Simulation summary

HSE06 (relaxed in HSE06) predicts that the fluorine-on-oxygen substitutional defect in amorphous indium-gallium-zinc oxide (In:Ga:Zn molar ratio of 1:3:6) (remark: a learned potential made the glass; not checked against measurements; some of its traps are shallow in r2SCAN, and may ionise in a larger cell) has a standard deviation of the (+1/-1) charge transition level over sites of 0.20 eV.
HSE06 gives the F dopant at the O site of amorphous In-Zn-O with cation ratio In:Zn = 1:3 (remark: a learned potential made the glass; not checked against measurements; some sites trap no further electrons; some of its traps are shallow in r2SCAN, and may ionise in a larger cell) a standard deviation of the (+1/-1) charge transition level over sites of 0.38 eV.
DD-PBE0 gives H_i in a-In-W-O (In:W = 14:1) (remark: a learned potential made the glass; not checked against measurements; single trapped electrons weren't searched, and may be lower in hybrids) an RMS deviation of the transition level E(+1/-1) from its site average (only the hydride considered at q = -1) of 0.17 eV.
r²SCAN gives the Cl dopant at the O site of amorphous Ga-Zn-O with cation ratio Ga:Zn = 1:2 (remark: a learned potential made the glass; not checked against measurements; some of its traps are shallow in r2SCAN, and may ionise in a larger cell) a standard deviation of the (+1/-1) charge transition level over sites of 0.23 eV.
HSE06 gives oxygen vacancy (V_O) in amorphous indium gallium tin oxide with In:Ga:Sn = 4:1:1 (remark: a learned potential made the glass; not checked against measurements; the RPA puts such levels lower in energy; leaves out sites that trap nothing; some of its traps are shallow in r2SCAN, and may ionise in a larger cell) a standard deviation of the (+2/0) charge transition level over sites of 0.48 eV, a site-to-site variation (standard deviation) of the +2/0 level, after any energetically favorable hop at each charge of 0.48 eV and a σ[ε(+2/0)] over sites, both charges kept on one site of 0.29 eV.
r²SCAN gives an O vacancy in amorphous In2O3 (in cells of 150 atoms) (remark: a learned potential made the glass; not checked against measurements; the RPA puts such levels lower in energy; leaves out sites that trap nothing; some of its traps are shallow in r2SCAN, and may ionise in a larger cell) a standard deviation of the (+2/0) charge transition level over sites of 0.32 eV and a site-to-site variation (standard deviation) of the +2/0 level, after any energetically favorable hop at each charge of 0.21 eV.